Calculated properties

## Hf3FeIr2 (space group P4/mmm), +2.4% biaxial strain in the (001) plane, other dimensions held
PET-OMat-S (machine-learned potential) results
energy relative to the unstrained cell: 22.57 meV/atom
mean in-plane stress, positive in tension: 8.552 GPa

## Pd3Co (space group P6_3/mmc), +0.75% biaxial strain in the (0001) plane
MACE-MPA-0 (machine-learned potential) results
energy relative to the unstrained cell: 1.420 meV/atom
mean in-plane stress, positive in tension: 2.046 GPa

## tetragonal calcium titanium trioxide perovskite, +1.6% uniaxial strain along [100]
rigid-ion Morse (force field) results
energy relative to the unstrained cell: 2.132 meV/atom
uniaxial stress, positive in tension: 3.756 GPa

## ordered Hg0.2Zn0.8S0.4Se0.6 (space group R3m), -0.8% biaxial strain in the (10-10) plane
SevenNet-l3i5 (machine-learned potential) results
energy relative to the unstrained cell: 0.848 meV/atom
mean in-plane stress, positive in tension: -0.723 GPa

## PtFe15 (space group Pm-3m), +1% uniaxial strain along [001], other dimensions held
MEAM (force field) results
energy relative to the unstrained cell: 0.943 meV/atom
uniaxial stress, positive in tension: 2.495 GPa

## VAu (space group P4/mmm), -3% uniaxial strain along [001]
SevenNet-l3i5 (machine-learned potential) results
energy relative to the unstrained cell: 2.495 meV/atom
uniaxial stress, positive in tension: -1.503 GPa

## MnCuCo4Sn2 (space group P4/mmm), +1.5% biaxial strain in the (001) plane
PET-OMat-S (machine-learned potential) results
energy relative to the unstrained cell: 1.426 meV/atom
mean in-plane stress, positive in tension: 1.251 GPa

## RuAl2 (space group I4/mmm), -1% uniaxial strain along [110]
DFT (PBEsol) results
energy relative to the unstrained cell: 1.354 meV/atom
uniaxial stress, positive in tension: -3.058 GPa

## RuAsSe (space group P2_1), +3% biaxial strain in the (001) plane, other dimensions held
r²SCAN-L results
energy relative to the unstrained cell: 31.04 meV/atom
mean in-plane stress, positive in tension: 8.741 GPa

## L12 TiCo3 (space group Pm-3m), +1.5% uniaxial strain along [111], other dimensions held
PET-OMat-S (machine-learned potential) results
energy relative to the unstrained cell: 2.698 meV/atom
uniaxial stress, positive in tension: 5.003 GPa

## C4N5Se3 (space group P-1), -1% biaxial strain in the (001) plane
r²SCAN+rVV10 results
energy relative to the unstrained cell: 0.514 meV/atom
mean in-plane stress, positive in tension: -0.597 GPa

## La2CdPtO6 (space group R-3), -1.2% uniaxial strain along [1-100]
DFT (PBEsol) results
energy relative to the unstrained cell: 0.655 meV/atom
uniaxial stress, positive in tension: -1.157 GPa

## PdAu2 (space group C2/m), -2.4% uniaxial strain along [010]
EAM (force field) results
energy relative to the unstrained cell: 1.586 meV/atom
uniaxial stress, positive in tension: -1.256 GPa

## InGaB2As4 (space group P1), -0.75% biaxial strain in the (001) plane
SevenNet-0+D3(BJ) (machine-learned potential) results
energy relative to the unstrained cell: 0.519 meV/atom
mean in-plane stress, positive in tension: -0.616 GPa

## SrCu2O2 (space group I4_1/amd), +1% biaxial strain in the (110) plane
r2SCAN meta-GGA results
energy relative to the unstrained cell: 1.222 meV/atom
mean in-plane stress, positive in tension: 1.411 GPa

## Hf5Zn3 (space group P4/mmm), -2% biaxial strain in the (001) plane
r2SCAN meta-GGA results
remark: doubtful
energy relative to the unstrained cell: 5.859 meV/atom

## La2Pd4Al3Si (space group P-4m2), +0.8% biaxial strain in the (100) plane
DFT (PBEsol) results
energy relative to the unstrained cell: 1.155 meV/atom
mean in-plane stress, positive in tension: 1.336 GPa

## PtCuPTe2 (space group Cmc2_1), -2% biaxial strain in the (100) plane
PET-OMat-S (machine-learned potential) results
energy relative to the unstrained cell: 7.667 meV/atom
mean in-plane stress, positive in tension: -2.865 GPa

## In6P4AsSb (space group P3m1), -2% biaxial strain in the (0001) plane
r2SCAN meta-GGA results
energy relative to the unstrained cell: 9.366 meV/atom
mean in-plane stress, positive in tension: -2.758 GPa

## InGa6P4Sb3 (space group Cm), +0.5% uniaxial strain along [010]
DFT (PBEsol) results
energy relative to the unstrained cell: 0.151 meV/atom
uniaxial stress, positive in tension: 0.482 GPa

## Hf2PdNi3Al2 (space group P3m1), -0.5% uniaxial strain along [11-20]
MACE-MPA-0 (machine-learned potential) results
energy relative to the unstrained cell: 0.209 meV/atom
uniaxial stress, positive in tension: -0.880 GPa

## Pt3Pd2In (space group Fddd), -3% biaxial strain in the (001) plane, other dimensions held
PET-OMAD-S (machine-learned potential) results
energy relative to the unstrained cell: 44.64 meV/atom
mean in-plane stress, positive in tension: -16.65 GPa

## BaNiCu2 (space group R3m), +2% biaxial strain in the (0001) plane, other dimensions held
MACE-MPA-0 (machine-learned potential) results
energy relative to the unstrained cell: 8.568 meV/atom
mean in-plane stress, positive in tension: 3.031 GPa

## ScCoZn (space group Imma), -2% biaxial strain in the (100) plane
SevenNet-0 (machine-learned potential) results
energy relative to the unstrained cell: 5.410 meV/atom
mean in-plane stress, positive in tension: -2.898 GPa